Calculated properties

Calculations on a freestanding NW (wire axis ∥ [110], D = 1.94 nm) of cobalt silicide CoSi₂ in Fm-3m (89 atoms per unit cell, composition Co₃₀Si₅₉) with r2SCAN yield a share of the bulk's bonds lost in the ideal cut (bonds of up to 2.76 Å) of 12 % and a share of undercoordinated atoms in the ideal cut of 42 %.

Calculations on a freestanding NW (wire axis ∥ [0001], D = 0.63 nm) of Al₃Ir intermetallic in P6₃/mmc (16 atoms per unit cell, composition Al₁₂Ir₄) with r2SCAN yield a share of the bulk's bonds lost in the ideal cut (bonds of up to 3.06 Å) of 43 % and a share of undercoordinated atoms in the ideal cut of 100 %.